Computed values

aqueous-phase scission of the silicon–germanium bond in SiH(GeH3)(SiH3)-GeH3 (a molecular model for SiGe) by the HF2⁻ ion, 3 extra explicit H2O, [etchant] = 1 M, associative pathway
functional: PBE0-D3(BJ)/SMD//B3LYP-D4
remark: this method missed its lab check; no saddle was found, so a constrained structure stands in for it
Gibbs energy of the second transition state relative to the separated reactants (Si-Ge breaks, 25 °C): 102.0 kJ/mol

aqueous cleavage of the Si-N bond of SiCl(OH)2-NHSiH3 (a cluster model of nitride with leftover Cl) by HF, 3 extra explicit H2O, [etchant] = 1 M, associative pathway
functional: ωB97M-V/SMD//B3LYP-D4
remark: this method missed its lab check; in ωB97M-V/SMD it lies below a neighboring minimum, so is no barrier from that side
Gibbs energy of the second transition state relative to the separated reactants (H transfer, 25 °C): 9.4 kJ/mol

aqueous cleavage of the Ge-F bond of [GeF5-F]²⁻ by water (helped by HF), with 3 extra water molecules treated explicitly, 1 mol L⁻¹ etchant, via a dissociative pathway
functional: LC-ωPBE-D3(BJ)/SMD//B3LYP-D4
remark: this method missed its lab check; no saddle was found, so a constrained structure stands in for it; continuum solvation is poor at so high a charge
Gibbs energy of the second transition state relative to the separated reactants (Ge-O forms, 25 °C): 85.6 kJ/mol

Si-H bond cleavage in Si(SiH3)3-H (Si cluster model) by aqueous NH3, 3 additional explicit water molecules, 1 M etchant, direct pathway without adduct formation
functional: LC-ωPBE-D3(BJ)/SMD//B3LYP-D4
remark: this method missed its lab check; in ωB97M-V/SMD it lies below a neighboring minimum, so is no barrier from that side
Gibbs energy of the second transition state relative to the separated reactants (H transfer, 25 °C): 153.3 kJ/mol

the aqueous cleavage of the Si-O bond of Si(OSiH3)(OH)2-OSiH3 (a cluster model of SiO2) by HF, 3 further explicit waters, etchant at 1 mol/L, associative path
functional: ωB97M-V/SMD//B3LYP-D4
remark: this method missed its lab check; in ωB97M-V/SMD it lies below a neighboring minimum, so is no barrier from that side
Gibbs energy of the second transition state relative to the separated reactants (H transfer, 25 °C): 43.2 kJ/mol

aqueous Si–Si hydrolysis of the silicon model cluster Si(SiH3)3–SiH3, direct pathway with no adduct intermediate, in pure water, 3 extra water molecules treated explicitly
functional: r2SCAN-D4/SMD//B3LYP-D4
remark: this method missed its lab check; in ωB97M-V/SMD it lies below a neighboring minimum, so is no barrier from that side
Gibbs energy of the second transition state relative to the separated reactants (2 H transfers, 25 °C): 124.6 kJ/mol

aqueous cleavage of the Si-Si bond of SiH2-SiH2 in the ring SiH2(SiH2)4 (a cluster model of amorphous silicon) by F⁻, 3 extra explicit H2O, [etchant] = 1 M, associative pathway
functional: ωB97M-V/SMD//B3LYP-D4
remark: this method missed its lab check; no saddle was found, so a constrained structure stands in for it; in ωB97M-V/SMD it lies below a neighboring minimum, so is no barrier from that side
Gibbs energy of the second transition state relative to the separated reactants (Si-Si breaks, 25 °C): 67.0 kJ/mol
Gibbs energy of the third transition state relative to the separated reactants (Si-O forms, 25 °C): 69.7 kJ/mol

the aqueous cleavage of the Si-Si bond of SiH(OSiH3)(SiH3)-SiH3 (a cluster model of silicon's native oxide) by water, 3 further explicit waters, in pure water, associative path
functional: PBE0-D3(BJ)/SMD//B3LYP-D4
remark: this method missed its lab check; in ωB97M-V/SMD it lies below a neighboring minimum, so is no barrier from that side
Gibbs energy of the second transition state relative to the separated reactants (H transfer, 25 °C): 81.6 kJ/mol

W–O bond-breaking reaction of the WO3 model cluster WO2(OH)-OWO2OH with HO2⁻ (O–O bond retained) in water, 3 extra explicit H2O, [etchant] = 1 M, incoming ligand coordinates to the metal first
functional: PBE0-D3(BJ)/SMD//B3LYP-D4
remark: this method missed its lab check; in ωB97M-V/SMD it lies below a neighboring minimum, so is no barrier from that side; includes the metal's uptake of water; the metal may hold too few waters; forms with a further bridge, which can be much lower, were left out
Gibbs energy of the second transition state relative to the separated reactants (H transfer, 25 °C): -91.2 kJ/mol
Gibbs energy of the third transition state relative to the separated reactants (W-O breaks, 25 °C): -65.3 kJ/mol

aqueous cleavage of the Si-N bond of Si(OPO(OH)2)(OH)2-NHSiH3 (a cluster model of nitride in phosphoric acid) by water, +3 explicit H2O, pure H2O, associative
functional: PBE0-D3(BJ)/SMD//B3LYP-D4
remark: this method missed its lab check; in ωB97M-V/SMD it lies below a neighboring minimum, so is no barrier from that side
Gibbs energy of the second transition state relative to the separated reactants (H transfer, 25 °C): -8.4 kJ/mol

breaking of the Si-O bond by H2O attack on Si(OSiH3)2(CH3)-OSiH3 (a molecular model of low-k organosilicate) in aqueous media, +3 explicit H2O, pure H2O, associative
functional: r2SCAN-D4/SMD//B3LYP-D4
remark: this method missed its lab check; in ωB97M-V/SMD it lies below a neighboring minimum, so is no barrier from that side
Gibbs energy of the second transition state relative to the separated reactants (H transfer, 25 °C): 93.0 kJ/mol

neutral aqueous hydrolysis of Ga(OH)2(H2O)–PH2 (a cluster mimicking GaP) at the Ga–P bond, no further explicit waters, etchant at 1 mol/L, hydrolysis
functional: PBE0-D3(BJ)/SMD//B3LYP-D4
remark: this method missed its lab check; in ωB97M-V/SMD it lies below a neighboring minimum, so is no barrier from that side; includes the metal's uptake of water; the metal may hold too few waters
Gibbs energy of the second transition state relative to the separated reactants (Ga-P breaks, 25 °C): 20.4 kJ/mol

aqueous Ge–Ge hydrolysis of the germanium model cluster GeH2(GeH3)–GeH3, direct pathway with no adduct intermediate, in pure water, 3 extra water molecules treated explicitly
functional: ωB97M-V/SMD//B3LYP-D4
remark: this method missed its lab check; in ωB97M-V/SMD it lies below a neighboring minimum, so is no barrier from that side
Gibbs energy of the second transition state relative to the separated reactants (H transfer, 25 °C): 151.3 kJ/mol

aqueous-phase scission of the silicon–nitrogen bond in Si(CH3)2(NH2)-NHSiH3 (a molecular model for SiCN) by the HF2⁻ ion, 3 extra explicit H2O, [etchant] = 1 M, associative pathway
functional: PBE0-D3(BJ)/SMD//B3LYP-D4
remark: this method missed its lab check; in ωB97M-V/SMD it lies below a neighboring minimum, so is no barrier from that side
Gibbs energy of the second transition state relative to the separated reactants (2 H transfers, 25 °C): 59.6 kJ/mol
Gibbs energy of the third transition state relative to the separated reactants (Si-N breaks and H transfer, 25 °C): 56.2 kJ/mol

acidic hydrolysis of the SiC or SiCO cluster model Si(CH2SiH3)(OH)2-CH2SiH3 at its Si–C bond by H3O⁺ in the aqueous phase, 3 additional explicit water molecules, 1 M etchant, direct pathway without adduct formation
functional: r2SCAN-D4/SMD//B3LYP-D4
remark: this method missed its lab check; no saddle was found, so a constrained structure stands in for it; probably too high, as the hydronium must stay beside the bond
Gibbs energy of the second transition state relative to the separated reactants (Si-O forms and Si-C breaks, 25 °C): 148.1 kJ/mol

aqueous-phase F⁻ attack that cleaves the Si–N bond of the SiN_x model cluster Si(NHSiH3)2(NH2)-NH2, 3 extra explicit H2O, [etchant] = 1 M, associative pathway
functional: ωB97M-V/SMD//B3LYP-D4
remark: this method missed its lab check; in ωB97M-V/SMD it lies below a neighboring minimum, so is no barrier from that side
Gibbs energy of the second transition state relative to the separated reactants (H transfer, 25 °C): 43.0 kJ/mol